cubic Ge3P4 (#215)
functional: mTASK
calculated Eg: 0.8 eV